- cubic manganese monotelluride (MnTe) (Fm-3m): DFT-PBEsol (remark: not the ground state) magnetization M 2.11 Bohr magnetons per atom